Calculated properties

Formula & Symmetry & Theory & Remark & Effective mass of electrons [m₀] \\
\hline
MgZnGa$_4$O$_8$ & F$\bar{4}$3m & PBEsol & - & 0.25 \\
Na$_3$VS$_2$Se$_2$ & Cmm2 & r²SCAN+D3(BJ)-ATM & - & 2.97 \\
SrCaSe$_4$ & P2/c & HSEsol & - & 0.43 \\
K$_3$Na$_2$AgTe$_3$ & Amm2 & r2SCAN & - & 0.20 \\
ZnSiN$_2$ & R3m & r2SCAN & - & 0.25 \\
MgCd$_3$STe$_3$ & R3m & TM & - & 0.14 \\
Cs$_2$PbCl$_5$Br & I4mm & r2SCAN & - & 0.49 \\
Pb$_2$ScNbO$_6$ & P4/mmm & PBEsol+U & doubtful & 0.43 \\